DFT results

Compound  System  Theory  Remark  Al 2p3/2 CLS (reference: Al coordinated to 3 C in a free Et3Al molecule) [eV]
β-Si3N4(0001) with 6.0 OH and 6.0 NH per nm²  Al atom (bonded to 3 C, and to O of the surface) of intact adsorbed AlEt3, coverage 0.67 per nm²  HSE06 ΔSCF on r2SCAN+rVV10 geometries  not checked against measurements; the surface is metastable, as it has a lower form  -1.43